three-coordinate N bonded to three Ge atoms in place of a dangling-bond Ge near the GeO2/Ge(001) boundary (at a depth of 1.5 Å in the Ge from interface 2) was studied in HSE (remark: one site in one model; not checked against measurements), where its passivation reaction energy (negative if exothermic) exchanging atoms with N2 molecules and Ge (Fermi level at mid-gap of Ge) equals 0.08 eV.